Relaxed structures from a DFT study of W on C's site in SiC (P63mc); 4H polytype, hexagonal (h) C site, W relaxed off the site, like an interstitial beside a vacancy

They can include metastable forms, forms that only their symmetry keeps from distorting, and reference structures, such as a clean host or a free molecule. Many lattices were held, and may come from another functional.

A supercell with the defect (35 C, 36 Si and 1 W atoms, charge +3, net moment 1 μB), relaxed in r2SCAN:
72
Lattice="9.228 0 0 4.614 7.9917 0 0 0 10.0714" pbc="T T T"
Si 4.615 2.647 0.013
C 3.126 5.333 1.84
C 6.104 5.333 1.84
C 4.615 7.812 1.771
C 1.544 2.641 1.908
C 4.615 2.646 1.901
C 7.686 2.641 1.908
C 9.229 5.289 1.914
C 7.696 7.971 1.891
C 10.763 7.971 1.892
Si 9.229 1.519 2.153
Si 7.583 4.501 2.417
Si 10.875 4.5 2.418
Si 3.1 1.744 2.542
Si 6.13 1.744 2.542
Si 4.615 4.415 2.516
Si 6.173 7.078 2.499
Si 9.229 7.098 2.538
Si 12.285 7.078 2.499
W 9.228 3.175 3.662
C 3.12 1.763 4.429
C 6.109 1.763 4.429
C 4.615 4.443 4.405
C 7.67 4.49 4.402
C 10.79 4.488 4.401
C 6.152 7.133 4.387
C 9.229 7.123 4.419
C 12.307 7.134 4.389
Si 3.108 5.345 5.049
Si 6.122 5.346 5.048
Si 4.615 7.985 5.014
Si 3.084 0.003 5.057
Si 6.146 0.004 5.057
Si 4.615 2.674 5.066
Si 9.229 5.418 5.108
Si 1.722 2.674 5.184
Si 7.508 2.673 5.183
C 3.079 -0.001 6.93
C 6.151 0 6.93
C 9.229 0.053 6.885
C 4.615 2.672 6.94
C 6.157 5.335 6.915
C 9.229 5.329 6.948
C 12.3 5.336 6.916
C 1.563 2.674 6.994
C 7.667 2.674 6.994
Si 4.615 6.223 7.501
Si 1.557 0.886 7.565
Si 4.615 0.89 7.567
Si 7.673 0.886 7.566
Si 3.103 3.568 7.589
Si 6.127 3.568 7.588
Si 9.229 3.557 7.563
Si 7.688 6.224 7.566
Si 10.77 6.224 7.566
C 4.615 6.191 9.37
C 1.54 0.873 9.45
C 4.615 0.882 9.454
C 7.69 0.874 9.451
C 3.084 3.545 9.469
C 6.145 3.545 9.468
C 9.229 3.543 9.453
C 7.692 6.206 9.456
C 10.766 6.207 9.457
Si 1.54 2.658 10.038
Si 7.689 2.659 10.037
Si 3.089 5.326 10.025
Si 6.141 5.326 10.025
Si 4.615 7.933 9.968
Si 9.229 5.313 10.051
Si 7.7 7.983 10.07
Si 10.758 7.983 10.07

A supercell with the defect (127 C, 128 Si and 1 W atoms, charge +3, net moment 1 μB), relaxed in r2SCAN:
256
Lattice="12.304 0 0 6.152 10.6556 0 0 0 20.1428" pbc="T T T"
C 3.134 5.35 1.847
C 9.168 5.351 1.847
C 6.152 10.47 1.77
C 1.545 2.65 1.906
C 10.757 2.65 1.905
C 4.615 2.656 1.887
C 7.688 2.656 1.886
C 6.151 5.321 1.876
C 12.303 5.295 1.915
C 4.611 7.966 1.871
C 7.692 7.967 1.872
C 10.767 7.976 1.887
C 13.84 7.976 1.887
C 9.231 10.642 1.883
C 12.304 10.647 1.888
C 15.376 10.642 1.882
Si 12.303 1.518 2.158
Si 10.649 4.515 2.424
Si 13.957 4.515 2.423
Si 3.109 1.749 2.533
Si 9.197 1.749 2.532
Si 6.153 1.766 2.519
Si 4.64 4.429 2.515
Si 7.664 4.429 2.515
Si 6.152 7.093 2.51
Si 9.221 7.114 2.514
Si 12.304 7.116 2.534
Si 15.388 7.114 2.513
Si 7.721 9.721 2.491
Si 16.888 9.72 2.489
Si 10.775 9.758 2.518
Si 13.835 9.758 2.518
W 12.305 3.182 3.661
C 3.141 1.767 4.425
C 6.154 1.774 4.413
C 9.168 1.767 4.424
C 4.624 4.445 4.41
C 7.686 4.445 4.409
C 10.744 4.488 4.412
C 13.867 4.492 4.41
C 6.155 7.118 4.405
C 9.225 7.113 4.409
C 12.305 7.136 4.419
C 15.387 7.115 4.408
C 7.692 9.802 4.387
C 10.77 9.768 4.411
C 13.842 9.768 4.411
C 16.919 9.804 4.385
Si 6.153 0.001 5.048
Si 6.154 5.344 5.047
Si 4.625 7.999 5.043
Si 7.683 7.999 5.042
Si 6.153 10.616 5.033
Si 4.655 2.674 5.059
Si 7.652 2.674 5.059
Si 9.188 5.349 5.062
Si 3.122 5.35 5.064
Si 12.304 5.429 5.114
Si 10.757 8.008 5.053
Si 13.852 8.008 5.052
Si 9.251 10.652 5.053
Si 15.359 10.652 5.052
Si 1.733 2.674 5.182
Si 10.577 2.67 5.18
C 3.079 0.008 6.928
C 6.153 0.006 6.927
C 9.226 0.008 6.927
C 12.305 0.056 6.895
C 4.622 2.676 6.936
C 7.684 2.676 6.935
C 3.082 5.341 6.935
C 6.153 5.342 6.926
C 9.224 5.341 6.933
C 7.69 8.012 6.918
C 10.765 7.999 6.929
C 13.844 7.999 6.929
C 16.92 8.013 6.919
C 1.565 2.68 6.993
C 10.741 2.68 6.991
C 12.305 5.339 6.951
Si 1.555 0.891 7.586
Si 4.62 0.895 7.572
Si 7.683 0.896 7.572
Si 10.749 0.891 7.585
Si 3.11 3.575 7.605
Si 6.152 3.566 7.578
Si 9.194 3.575 7.604
Si 12.304 3.565 7.584
Si 4.622 6.234 7.57
Si 7.682 6.234 7.57
Si 10.755 6.233 7.582
Si 13.853 6.233 7.582
Si 6.152 8.893 7.553
Si 9.23 8.888 7.57
Si 12.304 8.888 7.569
Si 15.377 8.889 7.57
C 6.151 8.896 9.438
C 1.537 0.891 9.458
C 4.613 0.894 9.455
C 7.688 0.894 9.454
C 10.764 0.891 9.458
C 3.083 3.563 9.473
C 6.15 3.56 9.459
C 9.218 3.563 9.472
C 12.302 3.557 9.458
C 4.614 6.227 9.452
C 7.687 6.226 9.451
C 10.762 6.22 9.459
C 13.842 6.22 9.459
C 9.228 8.885 9.451
C 12.302 8.884 9.452
C 15.377 8.886 9.451
Si 3.08 0.004 10.086
Si 6.151 0.004 10.084
Si 9.223 0.004 10.085
Si 12.303 0.008 10.087
Si 4.619 2.668 10.092
Si 7.684 2.668 10.092
Si 10.762 2.671 10.088
Si 13.845 2.671 10.088
Si 6.152 5.336 10.084
Si 9.223 5.339 10.091
Si 12.303 5.335 10.087
Si 15.384 5.339 10.091
Si 7.69 8.002 10.077
Si 10.766 7.999 10.084
Si 13.841 7.999 10.084
Si 16.917 8.003 10.077
C 3.077 0.002 11.964
C 6.152 0.002 11.964
C 9.227 0.002 11.964
C 12.304 0.003 11.963
C 1.539 2.666 11.965
C 4.616 2.665 11.969
C 7.688 2.665 11.969
C 10.765 2.666 11.965
C 3.077 5.332 11.967
C 6.152 5.331 11.963
C 9.227 5.332 11.966
C 12.304 5.33 11.965
C 7.689 7.997 11.958
C 10.766 7.995 11.963
C 13.842 7.995 11.963
C 16.919 7.997 11.958
Si 3.078 1.778 12.595
Si 6.153 1.776 12.598
Si 9.227 1.778 12.595
Si 12.305 1.779 12.593
Si 4.616 4.442 12.594
Si 7.69 4.442 12.594
Si 10.766 4.443 12.594
Si 13.844 4.443 12.594
Si 6.153 7.107 12.589
Si 9.229 7.108 12.591
Si 12.305 7.107 12.593
Si 15.381 7.108 12.591
Si 7.692 9.771 12.591
Si 10.768 9.77 12.594
Si 13.842 9.77 12.594
Si 16.918 9.771 12.591
C 3.079 1.774 14.486
C 6.154 1.774 14.489
C 9.23 1.774 14.486
C 12.306 1.775 14.484
C 4.616 4.438 14.485
C 7.693 4.438 14.485
C 10.769 4.439 14.485
C 13.844 4.439 14.485
C 6.154 7.103 14.479
C 9.232 7.102 14.481
C 12.306 7.103 14.485
C 15.38 7.102 14.481
C 7.693 9.767 14.481
C 10.769 9.766 14.486
C 13.843 9.766 14.486
C 16.919 9.767 14.481
Si 1.54 2.661 15.098
Si 4.616 2.661 15.102
Si 7.691 2.661 15.102
Si 10.766 2.661 15.098
Si 3.077 5.325 15.099
Si 6.153 5.325 15.097
Si 9.23 5.325 15.099
Si 12.305 5.326 15.099
Si 4.613 7.988 15.092
Si 7.694 7.988 15.092
Si 10.768 7.989 15.102
Si 13.843 7.989 15.102
Si 6.153 10.652 15.096
Si 9.23 10.652 15.1
Si 12.305 10.652 15.104
Si 15.38 10.652 15.1
C 1.538 2.656 16.992
C 4.615 2.656 16.995
C 7.69 2.656 16.995
C 10.766 2.656 16.992
C 3.074 5.319 16.994
C 6.152 5.318 16.986
C 9.23 5.32 16.994
C 12.304 5.32 16.994
C 4.608 7.981 16.978
C 7.696 7.981 16.978
C 10.768 7.984 16.995
C 13.841 7.984 16.995
C 6.152 10.644 16.99
C 9.231 10.647 16.992
C 12.304 10.648 16.996
C 15.378 10.647 16.992
Si 1.542 0.877 17.6
Si 4.615 0.879 17.615
Si 7.687 0.879 17.615
Si 10.761 0.877 17.6
Si 3.078 3.541 17.607
Si 6.151 3.543 17.613
Si 9.225 3.541 17.607
Si 12.303 3.543 17.6
Si 4.616 6.207 17.6
Si 7.686 6.207 17.6
Si 10.766 6.208 17.611
Si 13.84 6.208 17.611
Si 6.151 8.852 17.582
Si 9.228 8.869 17.61
Si 12.303 8.872 17.617
Si 15.378 8.869 17.61
C 1.536 0.87 19.51
C 4.613 0.876 19.517
C 7.687 0.876 19.517
C 10.764 0.87 19.509
C 3.076 3.538 19.518
C 6.15 3.539 19.516
C 9.224 3.538 19.518
C 12.302 3.538 19.514
C 4.618 6.202 19.497
C 7.681 6.202 19.497
C 10.764 6.202 19.522
C 13.839 6.201 19.522
C 6.15 8.826 19.468
C 9.227 8.865 19.514
C 12.302 8.868 19.519
C 15.377 8.865 19.514
Si 6.151 10.584 20.026
Si 4.619 2.648 20.132
Si 7.683 2.649 20.132
Si 1.539 2.654 20.092
Si 10.763 2.654 20.092
Si 3.091 5.324 20.094
Si 6.151 5.315 20.122
Si 9.21 5.325 20.094
Si 12.302 5.312 20.109
Si 4.609 7.97 20.114
Si 7.692 7.97 20.114
Si 10.768 7.984 20.131
Si 13.838 7.984 20.132
Si 9.235 10.641 20.125
Si 12.303 10.644 20.134
Si 15.37 10.641 20.125

A supercell with the defect (35 C, 36 Si and 1 W atoms, charge +3, net moment 1 μB), relaxed in HSE06 with r2SCAN's correction to the forces for the k-mesh:
72
Lattice="9.2062 0 0 4.6031 7.9728 0 0 0 10.0483" pbc="T T T"
Si 4.6 2.639 0.013
Si 7.678 7.962 -0.001
Si 10.729 7.962 -0.001
C 3.123 5.322 1.833
C 6.084 5.322 1.833
C 4.603 7.788 1.765
C 1.537 2.635 1.91
C 4.604 2.638 1.897
C 7.67 2.635 1.91
C 9.207 5.264 1.922
C 7.678 7.95 1.888
C 10.735 7.949 1.888
Si 9.209 1.512 2.151
Si 7.557 4.493 2.414
Si 10.861 4.492 2.414
Si 3.094 1.74 2.538
Si 6.118 1.74 2.538
Si 4.606 4.405 2.511
Si 6.161 7.063 2.494
Si 9.209 7.08 2.536
Si 12.257 7.063 2.494
W 9.211 3.185 3.633
C 3.116 1.767 4.419
C 6.102 1.766 4.419
C 4.61 4.44 4.395
C 7.656 4.483 4.391
C 10.771 4.482 4.39
C 6.143 7.125 4.377
C 9.213 7.113 4.411
C 12.285 7.126 4.379
Si 3.08 0.008 5.046
Si 6.134 0.009 5.047
Si 3.102 5.336 5.037
Si 6.112 5.337 5.036
Si 4.607 7.968 5.003
Si 4.606 2.672 5.054
Si 9.21 5.408 5.095
Si 1.716 2.676 5.166
Si 7.497 2.675 5.165
C 3.072 0 6.916
C 6.136 0 6.916
C 9.208 0.057 6.868
C 4.604 2.666 6.925
C 6.144 5.324 6.899
C 9.208 5.317 6.933
C 12.271 5.324 6.9
C 1.558 2.669 6.976
C 7.65 2.669 6.975
Si 1.551 0.884 7.549
Si 4.602 0.887 7.55
Si 7.652 0.884 7.549
Si 9.205 3.546 7.547
Si 4.602 6.208 7.481
Si 3.092 3.558 7.571
Si 6.111 3.558 7.57
Si 7.668 6.207 7.551
Si 10.742 6.207 7.551
C 4.598 6.172 9.344
C 1.53 0.868 9.431
C 4.597 0.875 9.433
C 7.665 0.868 9.431
C 3.07 3.532 9.448
C 6.124 3.532 9.447
C 9.2 3.528 9.434
C 7.668 6.186 9.438
C 10.733 6.186 9.438
Si 4.6 7.912 9.943
Si 1.532 2.651 10.019
Si 7.668 2.651 10.019
Si 3.079 5.312 10
Si 6.121 5.313 9.999
Si 9.204 5.296 10.034

A supercell with the defect (35 C, 36 Si and 1 W atoms, charge +3, net moment 1 μB), relaxed in PBEsol with r2SCAN's correction to the forces for the k-mesh:
72
Lattice="9.2371 0 0 4.6185 7.9995 0 0 0 10.0796" pbc="T T T"
Si 4.615 2.647 0.014
Si 7.704 7.988 0
Si 10.764 7.988 0
C 3.137 5.341 1.836
C 6.101 5.342 1.836
C 4.619 7.807 1.769
C 1.54 2.645 1.919
C 4.619 2.646 1.903
C 7.698 2.644 1.92
C 9.238 5.285 1.927
C 7.704 7.977 1.893
C 10.771 7.976 1.893
Si 9.241 1.517 2.15
Si 7.582 4.509 2.418
Si 10.898 4.509 2.418
Si 3.104 1.746 2.548
Si 6.139 1.745 2.548
Si 4.622 4.419 2.52
Si 6.183 7.087 2.504
Si 9.24 7.104 2.544
Si 12.297 7.086 2.505
W 9.243 3.206 3.642
C 3.129 1.77 4.434
C 6.121 1.77 4.433
C 4.626 4.454 4.408
C 7.681 4.497 4.403
C 10.81 4.495 4.401
C 9.245 7.134 4.425
C 6.163 7.15 4.392
C 12.327 7.151 4.394
Si 9.241 0.018 5.01
Si 3.09 0.006 5.063
Si 6.155 0.007 5.063
Si 4.622 2.682 5.071
Si 3.113 5.355 5.052
Si 6.132 5.356 5.051
Si 9.241 5.422 5.111
Si 1.719 2.681 5.183
Si 7.526 2.679 5.183
C 3.083 -0.001 6.939
C 6.156 0 6.939
C 9.239 0.059 6.888
C 4.62 2.675 6.948
C 6.165 5.341 6.921
C 12.311 5.342 6.921
C 1.564 2.678 7.002
C 7.676 2.678 7.001
C 9.238 5.332 6.955
Si 4.617 6.232 7.497
Si 1.556 0.886 7.574
Si 4.617 0.89 7.574
Si 7.678 0.886 7.574
Si 3.103 3.57 7.595
Si 6.131 3.571 7.594
Si 9.236 3.556 7.572
Si 7.694 6.227 7.574
Si 10.778 6.227 7.574
C 4.612 6.191 9.368
C 1.535 0.87 9.462
C 4.612 0.877 9.463
C 7.689 0.87 9.462
C 3.08 3.543 9.48
C 6.144 3.543 9.478
C 9.23 3.54 9.464
C 7.694 6.206 9.467
C 10.768 6.206 9.467
Si 3.089 5.33 10.028
Si 6.141 5.331 10.028
Si 4.615 7.938 9.973
Si 1.536 2.659 10.053
Si 7.693 2.66 10.053
Si 9.234 5.313 10.065
